We ran r²SCAN+rVV10 on monoclinic (P21/c) Hf0.5Zr0.5O2 with In on 3.12% of the cation sites and Ta on 3.12% of the cation sites (stress-free, one quasi-random Hf15Zr15InTaO64 cell) and found that its mass per unit volume is 8.051 g cm⁻³ and its effective frequency of the polar lattice vibrations is 346 cm⁻¹.
We ran r²SCAN+rVV10 on tetragonal (P42/nmc) ZrO2:Al with Al at a cation-site fraction of 6.25% and compensating V_O at an O-site fraction of 1.56% (clamped to the polar phase's (111) plane at +1% biaxial strain, in its own lowest orientation, one quasi-random Zr30Al2O63 cell) and found that its mass per unit volume is 5.856 g cm⁻³ and its effective frequency of the polar lattice vibrations is 192 cm⁻¹.
We ran rev-vdW-DF2 on solid Zr(C5Me5)(BH4)3 (molecular crystal, space group P-1, 2 formula units per primitive cell) and found that its volumetric mass density is 1.263 g cm⁻³.
We ran r²SCAN+rVV10 on polar orthorhombic (Pca21) ZrO2 with Ca on 3.12% of the cation sites and compensating vacancies on 1.56% of the O sites ((001) film at +1% biaxial strain, one quasi-random Zr31CaO63 cell) and found that its mass per unit volume is 5.823 g cm⁻³ and its effective frequency of the polar lattice vibrations is 292 cm⁻¹.
We ran r²SCAN+rVV10 on tetragonal (P42/nmc) ZrO2 with Al on 6.25% of the cation sites and Ta on 6.25% of the cation sites (stress-free, one quasi-random Zr28Al2Ta2O64 cell) (remark: the tetragonal cell is distorted, and is tetragonal only on average) and found that its mass per unit volume is 6.182 g cm⁻³.
When an amorphous GeS2 network (over 5 cells of 102 atoms) is calculated with r²SCAN+rVV10 (remark: a learned potential made the glass), the density is 2.72 g/cm³.
When Y-doped wurtzite GaN with Y on 16.7% of cation sites (stress-free, one quasi-random Ga40Y8N48 cell) is calculated with r²SCAN+rVV10, the mass per unit volume is 5.890 g cm⁻³, the effective polar phonon frequency (⊥ c) is 517 cm⁻¹ and the effective polar phonon frequency (∥ c) is 462 cm⁻¹.
When ZrO2:Ti (Pca2₁, Ti on 12.5% of cation sites) ((001) film at +2% biaxial strain, one quasi-random Zr28Ti4O64 cell) is calculated with r²SCAN+rVV10 (remark: the polar phase is strongly distorted), the mass per unit volume is 5.679 g cm⁻³ and the effective frequency of the polar lattice vibrations is 243 cm⁻¹.
When Mo60Si15N25 with an amorphous structure (melt-quenched) is calculated with GGA-PBEsol (remark: a learned potential made the glass), the gravimetric density is 8.40 g cm⁻³.
We ran rev-vdW-DF2 on solid Si3O3Cl6 (SMILES Cl[Si]1(Cl)O[Si](Cl)(Cl)O[Si](Cl)(Cl)O1) (molecular crystal, space group P-1, 2 formula units per primitive cell) and found that its volumetric mass density is 2.037 g cm⁻³ and its wavenumber of the lowest-lying optical phonon at the Brillouin zone center is 30 cm⁻¹.
We ran r²SCAN+rVV10 on wurtzite AlN with Cr on 16.7% of the cation sites (stress-free, one quasi-random Al40Cr8N48 cell) and found that its mass per unit volume is 3.553 g cm⁻³.
When the tetragonal (P42/nmc) phase of HfO2 with cation-site Nb on 6.25% of cation sites and anion-site N on 3.12% of anion sites (stress-free, one quasi-random Hf30Nb2O62N2 cell) is calculated with r²SCAN+rVV10, the mass per unit volume is 10.284 g cm⁻³.
We ran GGA-PBEsol on site-exchange disorder in Al3Zr (space group I4/mmm, tetragonal) (D023 structure, long-range order parameter 0.90, where 1 is ordered and 0 random) and found that its mass per unit volume is 4.15 g cm⁻³ and its volumetric strain with respect to the ideal crystal with an equal number of sites (error bar of at least 0.5 percentage points) is 1.0 %.
When polar orthorhombic ZrO2 (space group 29) with cation-site Mg at 3.12% and compensating O vacancies on 1.56% of the O sublattice ((111) film at -3% biaxial strain, one quasi-random Zr31MgO63 cell) is calculated with r²SCAN+rVV10, the mass per unit volume is 6.107 g cm⁻³ and the effective frequency of the polar lattice vibrations is 313 cm⁻¹.
We ran r²SCAN+rVV10 on polar orthorhombic Hf0.5Zr0.5O2 (space group 29) with cation-site Sr at 3.12% and compensating O vacancies on 1.56% of the O sublattice (stress-free, one quasi-random Zr16Hf15SrO63 cell) and found that its mass per unit volume is 8.041 g cm⁻³ and its effective frequency of the polar lattice vibrations is 303 cm⁻¹.
We ran GGA-PBEsol on vacancies created by randomly removing Ta atoms in TaN (space group Fm-3m, cubic) (12.0 per 100 lattice sites, or 24% of the Ta sites) (remark: the perfect host distorts too) and found that its mass per unit volume is 12.5 g cm⁻³ and its volumetric strain with respect to the ideal crystal with an equal number of sites (error bar of at least 0.5 percentage points) is -4.1 %.
We ran r²SCAN+rVV10 on tetragonal (P42/nmc) Hf0.5Zr0.5O2 with Cd on 3.12% of the cation sites and compensating vacancies on 1.56% of the O sites (stress-free, one quasi-random Zr16Hf15CdO63 cell) and found that its mass per unit volume is 8.184 g cm⁻³ and its effective frequency of the polar lattice vibrations is 177 cm⁻¹.
When monoclinic P21/c ZrO2 with 6.25% cation-site Y doping and 1.56% of O sites vacant for charge compensation (clamped to the polar phase's (001) plane at +3% biaxial strain, in its own lowest orientation, one quasi-random Zr30Y2O63 cell) is calculated with r²SCAN+rVV10, the mass per unit volume is 5.645 g cm⁻³ and the effective frequency of the polar lattice vibrations is 337 cm⁻¹.
When Gd-doped wurtzite Ga0.75Sc0.25N with Gd on 16.7% of cation sites (stress-free, one quasi-random Ga28Sc12Gd8N48 cell) is calculated with r²SCAN+rVV10, the mass per unit volume is 5.863 g cm⁻³, the effective polar phonon frequency (⊥ c) is 496 cm⁻¹ and the effective polar phonon frequency (∥ c) is 409 cm⁻¹.
When tetragonal (P42/nmc) ZrO2 doped with 6.25 at.% Si (cation basis) (clamped to the polar phase's (001) plane at +1% biaxial strain, in its own lowest orientation, one quasi-random Zr30Si2O64 cell) is calculated with r²SCAN+rVV10 (remark: the tetragonal cell is distorted, and is tetragonal only on average), the mass per unit volume is 5.778 g cm⁻³ and the effective frequency of the polar lattice vibrations is 237 cm⁻¹.
When Mo3Si with an amorphous structure (melt-quenched) is calculated with GGA-PBEsol (remark: not fully relaxed; a learned potential made the glass), the gravimetric density is 8.83 g cm⁻³ and the volume change from the Pm-3n crystal with as many atoms (uncertain by 0.5 points or more) is 4.3 %.
When solid C8H18Br4Si2 (SMILES CC(C)(C)[Si](Br)(Br)[Si](Br)(Br)C(C)(C)C) (molecular crystal, space group P-1, 1 formula unit per primitive cell) is calculated with rev-vdW-DF2, the volumetric mass density is 2.057 g cm⁻³ and the wavenumber of the lowest-lying optical phonon at the Brillouin zone center is 26 cm⁻¹.
When (Gd, Nb) co-doped monoclinic HfO2 (P21/c) with 12.5% Gd and 12.5% Nb on the cation sites (stress-free, one quasi-random Hf24Gd4Nb4O64 cell) is calculated with r²SCAN+rVV10, the mass per unit volume is 9.413 g cm⁻³ and the effective frequency of the polar lattice vibrations is 329 cm⁻¹.
When In-doped wurtzite AlN with In on 8.33% of cation sites ((0001) film at -3% biaxial strain, one quasi-random Al44In4N48 cell) is calculated with r²SCAN+rVV10, the mass per unit volume is 3.905 g cm⁻³, the effective polar phonon frequency (⊥ c) is 701 cm⁻¹ and the effective polar phonon frequency (∥ c) is 646 cm⁻¹.
When monoclinic P21/c HfO2 doped with 37.5% Ti on the cation sites (stress-free, one quasi-random Hf20Ti12O64 cell) is calculated with r²SCAN+rVV10, the mass per unit volume is 8.277 g cm⁻³ and the effective frequency of the polar lattice vibrations is 330 cm⁻¹.
When polar orthorhombic (Pca21) ZrO2 with N on 3.12% of the anion sites and compensating vacancies on 1.56% of the O sites ((111) film at -2% biaxial strain, Zr32O61N2 cell) is calculated with r²SCAN+rVV10, the mass per unit volume is 6.108 g cm⁻³ and the effective frequency of the polar lattice vibrations is 314 cm⁻¹.
When randomly placed interstitial C atoms in Ir (space group Fm-3m) (2.9 per 100 lattice sites) is calculated with GGA-PBEsol, the mass per unit volume is 22.3 g cm⁻³ and the volumetric strain with respect to the ideal crystal with an equal number of sites (error bar of at least 0.5 percentage points) is 1.7 %.
We ran rev-vdW-DF2 on solid In2(C6H14NO)2(Me)4 (C6H14NO has SMILES CNCC(C)(C)C[O-]) (molecular crystal, space group P21/c, 2 formula units per primitive cell, hypothetical packing copied from the Al analogue) and found that its volumetric mass density is 1.554 g cm⁻³ and its lattice repeat distance along the unique axis is 12.349 Å.
When tetragonal (P42/nmc) ZrO2 with Lu on 6.25% of the cation sites and compensating vacancies on 1.56% of the O sites (clamped to the polar phase's (111) plane at 0% biaxial strain, in its own lowest orientation, one quasi-random Zr30Lu2O63 cell) is calculated with r²SCAN+rVV10, the mass per unit volume is 6.306 g cm⁻³ and the effective frequency of the polar lattice vibrations is 226 cm⁻¹.
When HfO2:Si (Pca2₁, Si on 6.25% of cation sites) ((001) film at -1% biaxial strain, one quasi-random Hf30Si2O64 cell) is calculated with r²SCAN+rVV10, the mass per unit volume is 10.276 g cm⁻³ and the effective frequency of the polar lattice vibrations is 297 cm⁻¹.
When tetragonal (P42/nmc) HfO2 with Si on 12.5% of the cation sites, with the dopants filling adjacent cation planes in turn, normal to the polar phase's b axis (stress-free, Hf28Si4O64 cell) is calculated with r²SCAN+rVV10, the mass per unit volume is 9.944 g cm⁻³ and the effective frequency of the polar lattice vibrations is 251 cm⁻¹.
When yttrium and silicon co-doped monoclinic HfO2 (P21/c) on 12.5% and 6.25% of cation sites respectively, with 3.12% of O sites vacant for charge compensation (stress-free, one quasi-random Hf26Y4Si2O62 cell) is calculated with r²SCAN+rVV10, the mass per unit volume is 9.000 g cm⁻³ and the effective frequency of the polar lattice vibrations is 345 cm⁻¹.